[B2GP-PLYP-D3(BJ)//ωB97X-D3(BJ)] neutral loss of OH on electron ionization of gaseous AsO2(OH) (products: AsO2⁺ + OH + 2 e⁻) (remark: not checked against measurements): thermochemical threshold energy at 0 K = 13.87 eV